First-principles data

* Co7Ir (space group P-6m2): r²SCAN formation energy 0.00 eV/atom
* orthorhombic ordered Mg$_{0.4}$Zn$_{0.6}$S (space group Imm2): HSE formation energy -1.18 eV/atom